DFT results

When a Zn atom (bonded to 4 O; 2.98 Å from the defect) (the lower in coupling of 2 such) at an O vacancy (charge 0; the missing O was bonded to 2 In and 2 Zn; nearest metals In at 1.5 Å, Zn at 1.9 Å, In at 2.6 Å, Zn at 3.0 Å and Zn at 3.0 Å) in amorphous indium zinc oxide with an atomic In:Zn ratio of 1:2 is calculated with HSE06 on r2SCAN geometries (remark: such values missed their lab check; a learned potential made the glass), the QCC C_Q for Zn-67 is 17.2 MHz.
We ran LAK on r2SCAN geometries on a Zn atom (bonded to 4 O; 3.88 Å from the defect) at interstitial H (charge -1; as a hydroxyl; nearest metals Zn at 2.4 Å, Zn at 2.5 Å, Ga at 2.5 Å, Ga at 2.5 Å and In at 2.8 Å) in amorphous InGaZnO4 (remark: such values missed their lab check; a learned potential made the glass; metals trap two of the electrons, and in HSE06 such forms are almost never as stable as charge +1) and found that its QCC C_Q for Zn-67 is 15.5 MHz.
We ran r²SCAN on a Zn atom (bonded to 4 O; 3.66 Å from the defect) at an O vacancy (charge +2; the missing O was bonded to 2 In, 1 Ga and 1 Zn; nearest metals Ga at 2.1 Å, Zn at 2.4 Å, In at 2.4 Å, In at 2.6 Å and Ga at 3.2 Å) in amorphous indium gallium zinc oxide with an atomic ratio of In:Ga:Zn = 2:1:2 (remark: such values missed their lab check; a learned potential made the glass) and found that its QCC C_Q for Zn-67 is -26.4 MHz and its quadrupolar asymmetry parameter η_Q is 0.87.
When a Zn atom (bonded to 4 O; 2.81 Å from the defect) at interstitial H (charge -1; as a hydroxyl; nearest metals Zn at 2.7 Å, In at 2.7 Å, In at 2.8 Å, Zn at 2.8 Å and In at 3.0 Å) in amorphous In-Zn oxide (In:Zn = 1:1) is calculated with r²SCAN (remark: such values missed their lab check; a learned potential made the glass; it may ionize in a larger cell; metals trap two of the electrons, and in HSE06 such forms are almost never as stable as charge +1; includes a lasting rearrangement of the glass), the QCC C_Q for Zn-67 is 27.3 MHz and the quadrupolar asymmetry parameter η_Q is 0.42.
When a Zn atom (bonded to 4 O at 1.89 to 2.01 Å) in amorphous indium zinc oxide with an atomic In:Zn ratio of 5:1 (non-defective cell, melt-quench realization 2) is calculated with r2SCAN with semicore states (remark: such values missed their lab check; a learned potential made the glass), the QCC C_Q for Zn-67 is -14.8 MHz.
When a Zn atom (bonded to 4 O; to 5 O without the defect; 3.18 Å from the defect) at interstitial H (charge -1; as H on metal; nearest metals Zn at 1.6 Å, Zn at 1.9 Å, In at 2.7 Å, Zn at 2.9 Å and Zn at 2.9 Å) in amorphous indium zinc oxide with an atomic In:Zn ratio of 1:3 is calculated with r²SCAN (remark: such values missed their lab check; a learned potential made the glass; usually not the lowest form at this charge; includes a lasting rearrangement of the glass), the QCC C_Q for Zn-67 is 17.9 MHz and the quadrupolar asymmetry parameter η_Q is 0.31.
When a Zn atom (bonded to 4 O at 1.92 to 2.13 Å) in amorphous indium gallium zinc oxide with an atomic ratio of In:Ga:Zn = 3:2:1 (non-defective cell, melt-quench realization 2) is calculated with r²SCAN (remark: such values missed their lab check; a learned potential made the glass), the QCC C_Q for Zn-67 is 21.2 MHz and the quadrupolar asymmetry parameter η_Q is 0.47.
We ran LAK on r2SCAN geometries on a Zn atom (bonded to 4 O at 2.00 to 2.03 Å) in amorphous indium gallium zinc oxide with an atomic ratio of In:Ga:Zn = 3:1:1 (non-defective cell, melt-quench realization 2) (remark: such values missed their lab check; a learned potential made the glass; the sign means little, as η is near 1) and found that its QCC C_Q for Zn-67 is 12.7 MHz.
When a Zn atom (neighbours O at 2.00, 2.02 and 2.03 Å; H at 1.64 Å; nearest metal Zn at 3.08 Å; 1.64 Å from the defect) at interstitial H (charge -1; as H on metal; nearest metals Zn at 1.6 Å, Zn at 1.8 Å, In at 2.9 Å, Zn at 3.0 Å and In at 3.3 Å) in amorphous indium gallium zinc oxide with an atomic ratio of In:Ga:Zn = 1:1:4 is calculated with HSE06 on r2SCAN geometries (remark: such values missed their lab check; a learned potential made the glass; usually not the lowest form at this charge), the QCC C_Q for Zn-67 is 9.5 MHz and the quadrupolar asymmetry parameter η_Q is 0.83.
When a Zn atom (bonded to 4 O at 1.92 to 2.15 Å) in amorphous indium gallium zinc oxide with an atomic ratio of In:Ga:Zn = 4:1:1 (non-defective cell, melt-quench realization 2) is calculated with r2SCAN with semicore states (remark: such values missed their lab check; a learned potential made the glass; the sign means little, as η is near 1), the QCC C_Q for Zn-67 is -15.9 MHz.
We ran LAK on r2SCAN geometries on a Zn atom (bonded to 4 O at 1.95 to 2.12 Å) in amorphous indium gallium zinc oxide with an atomic ratio of In:Ga:Zn = 5:1:6 (non-defective cell, melt-quench realization 2) (remark: such values missed their lab check; a learned potential made the glass) and found that its QCC C_Q for Zn-67 is 23.7 MHz.
When a Zn atom (bonded to 4 O; 2.53 Å from the defect) at interstitial H (charge -1; as a hydroxyl; nearest metals Zn at 2.5 Å, Ga at 2.8 Å, In at 2.8 Å, In at 3.0 Å and In at 3.0 Å) in amorphous indium gallium zinc oxide with an atomic ratio of In:Ga:Zn = 2:1:1 is calculated with r²SCAN (remark: such values missed their lab check; a learned potential made the glass; it may ionize in a larger cell; metals trap two of the electrons, and in HSE06 such forms are almost never as stable as charge +1), the QCC C_Q for Zn-67 is 34.8 MHz and the quadrupolar asymmetry parameter η_Q is 0.67.
When a Zn atom (bonded to 4 O; 2.10 Å from the defect) at an O vacancy holding one H (charge -1; as H on metal; the missing O was bonded to 4 Zn; nearest metals Zn at 1.6 Å, Zn at 1.8 Å, Zn at 1.9 Å, Zn at 2.1 Å and Zn at 2.9 Å) in amorphous gallium zinc oxide with an atomic Ga:Zn ratio of 1:2 is calculated with HSE06 on r2SCAN geometries (remark: such values missed their lab check; a learned potential made the glass; it may ionize in a larger cell; metals trap two of the electrons, and in HSE06 such forms are almost never as stable as charge +1), the QCC C_Q for Zn-67 is -20.5 MHz.
We ran HSE06 on r2SCAN geometries on a Zn atom (bonded to 4 O; 3.03 Å from the defect) at an O vacancy (charge +2; the missing O was bonded to 4 Zn; nearest metals Zn at 1.7 Å, Zn at 2.1 Å, Zn at 2.9 Å, Zn at 2.9 Å and Zn at 3.0 Å) in amorphous indium zinc oxide with an atomic In:Zn ratio of 1:5 (remark: such values missed their lab check; a learned potential made the glass) and found that its QCC C_Q for Zn-67 is -14.0 MHz.
When a Zn atom (bonded to 4 O; 4.00 Å from the defect) at interstitial H (charge -1; as H on metal; nearest metals In at 1.7 Å, Ga at 2.6 Å, Zn at 2.7 Å, Ga at 2.8 Å and Zn at 3.1 Å) in amorphous indium gallium zinc oxide with an atomic ratio of In:Ga:Zn = 2:1:3 is calculated with HSE06 on r2SCAN geometries (remark: such values missed their lab check; a learned potential made the glass; usually not the lowest form at this charge; includes a lasting rearrangement of the glass), the QCC C_Q for Zn-67 is 6.8 MHz.
When a Zn atom (bonded to 4 O; to 3 O without the defect; 3.98 Å from the defect) at an O vacancy (charge 0; the missing O was bonded to 1 Ga and 3 Zn; nearest metals Zn at 1.4 Å, Zn at 1.6 Å, Zn at 2.0 Å, Ga at 2.5 Å and Zn at 2.9 Å) in amorphous indium gallium zinc oxide with an atomic ratio of In:Ga:Zn = 1:3:6 is calculated with LAK on r2SCAN geometries (remark: such values missed their lab check; a learned potential made the glass), the QCC C_Q for Zn-67 is 41.2 MHz.